Computed values

An F atom (in F4W; bonded to W; one of 2 alike) of the adsorbed product of the step O-H* + O-WF5* → (O)2WF4* + HF (earlier: WF6 binds at O-H and loses F as HF) on silanol-terminated SiO2 (α-cristobalite, (101) face) with 4.9 single ≡Si–OH sites per nm² (adsorbed at a surface density of 0.61 × 10¹⁴ per cm²) was studied in HSE06 ΔSCF on r2SCAN+rVV10 geometries (remark: not checked against measurements; the product may have lower forms; less sure, as electrons probably drifted into a level that the hole pulls down), where its F 1s core-level shift (CLS) from the line of F bound to W in gas-phase WF6 equals -1.96 eV. Within one-shot HSE06 on r2SCAN+rVV10 orbitals and geometries, a T-phase (P42/nmc) HfO2 (101) film with 5 layers of metal ions and vacuum on both sides (4 oxygen per 45 Å² of each face exchanged for 2 fluorine apiece, indices for lattice parameters 3.6, 3.6 and 5.2 Å) (remark: not checked against measurements; the bare film is only metastable; it may have no barrier to the lower form; only metastable) is found to have a reaction energy ΔE_r of the pristine film with HF, releasing H2O, per O replaced by 2 F (negative if favourable) of -1.440 eV and a change in ionization potential relative to the bare film (from the bulk VBM, averaged over both surfaces) of 0.61 eV. Na migration by the vacancy mechanism in NiSi2 in Fm-3m (on Si's site, paired with a vacancy of Si, rich limits set by the pure elements or spontaneous vacancies, ignoring other compounds) was studied in PBEsol on r2SCAN geometries (remark: the same calculation in r2SCAN missed its lab check; diffusion in real samples may be far faster), where its activation energy for diffusion including vacancy formation in the nickel-rich limit equals 1.35 eV and its activation energy for diffusion including vacancy formation in the silicon-rich limit equals 2.02 eV. The reaction Si-H* + La(iPrCp)3 → Si-La(iPrCp)2* + iPrCpH (ligand exchange on a hydrogen-ended surface) on H-saturated Si(100)-2×1 (two H per dimer, one on each Si) (slab area 1.18 nm² per cell) was studied in transition-state theory on rev-vdW-DF2//r2SCAN+rVV10 (remark: not checked against measurements; crowded by its periodic images; the products lie above the transition state), where its log10 of the first-order rate constant in s⁻¹ for barrier crossing from the adsorbed state at 100 °C equals -1.9, its log10 of the first-order rate constant in s⁻¹ for barrier crossing from the adsorbed state at 200 °C equals 1.2, its log10 of the first-order rate constant in s⁻¹ for barrier crossing from the adsorbed state at 300 °C equals 3.2 and its log10 of the first-order rate constant in s⁻¹ for barrier crossing from the adsorbed state at 400 °C equals 4.7. the SiH2I2 adsorbate on a tetragonal MoSi2(112) slab with Si termination and a pre-existing F adlayer of 14.5 atoms nm⁻² (cell cross-section 1.24 nm^2) was studied in optB88-vdW//rev-vdW-DF2 (remark: the same calculation in rev-vdW-DF2 missed its lab check on clean surfaces; the surface itself rearranges; an adsorbed state may be short-lived; the layer has a lower arrangement that the search missed; may include a further rebuilding of the surface), where its energy of adsorption (negative = exothermic) equals -0.57 eV and its adsorption energy difference from the bare surface (positive if weaker) equals 0.14 eV. The reaction Br* + H* → HBr(g) (recombinative desorption) at the two atoms of one dimer (Ge-Br and Sn-H) on otherwise clean germanium (001)-(2×1) surface (periodic surface cell, 2.56 nm²) was studied in transition-state theory on r2SCAN+rVV10 (remark: this method missed its lab check on barriers; the products lie above the transition state), where its log₁₀ of the first-order rate constant for barrier crossing at 300 °C, in s⁻¹ equals 0.8, its log₁₀ of the first-order rate constant for barrier crossing at 400 °C, in s⁻¹ equals 2.6 and its log₁₀ of the first-order rate constant for barrier crossing at 500 °C, in s⁻¹ equals 3.9. F-43m SiGe containing 3.7×10²⁰ cm⁻³ of S_Ge defects (1.56% of Ge sites) (chemically ordered alloy, ordered neutral dopants, lattice constants fixed at pristine r2SCAN values, dopant site symmetry -43m, SOC neglected) was studied in TASK on r2SCAN geometries (remark: not checked against measurements; another form is close in energy, and other methods may prefer it; its carriers are neither clearly free nor bound), where its calculated HOMO–LUMO gap of the doped supercell over the sampled k-points equals 0.052 eV. Within DD-PBE0 on HSE06 geometries, a Mn–Be defect pair (MnGa–BeGa) in gallium mononitride (charge -1, spin 2, about Cs symmetry, nucleus: Ga with 4 N at 1.93 to 1.95 Å, 3.19 Å from the atom with the most spin, mean of 2 alike) is found to have an e²qQ/h for ⁶⁹Ga of -5.82 MHz and a N↑ − N↓ in the atom's Voronoi cell of 0.010 electrons.